Simulation summary

* gaseous Zn(thd)2, thd: 2,2,6,6-tetramethyl-3,5-heptanedionato: PBE0-D3(BJ) permanent electric dipole moment 0.01 D, E_HOMO -6.59 eV, calculated HOMO-LUMO energy gap 5.38 eV, zero-point correction 1483.8 kJ mol⁻¹, absolute entropy at 298 K (standard state) 820 J/(mol K), calculated harmonic wavenumber of the strongest IR absorption band 1627 cm⁻¹
* non-crystalline HfO2 with 6.7 surface OH groups per square nanometer, reaction Ru(tmm)(CO)3 → Ru(tmm)(CO)2* + CO (Ru(tmm)(CO)3 = tricarbonyl(trimethylenemethane)ruthenium) at a full inhibitor layer of butylphosphonic acid (bound by BuPO3H2 + OH* → PC4H10O3* + H2O; 3.3 per nm²), less one molecule per cell,, 1.19 nm² cell: r2SCAN+rVV10 (remark: not checked against measurements; one patch of a glass that a learned potential made) reaction energy from the separated reactants to the adsorbed products 0.92 eV, reaction energy from the separated reactants to the separated products 1.04 eV